First-principles data

Calculations on Mg2VO3 (No. 12) with HISS yield a net spin moment of 0.0 μB/atom.
Calculations on C14H12Br4 (No. 2) (at 0.5 gigapascals) with HSE06+D3 yield a m_e* of 1.02 m_0.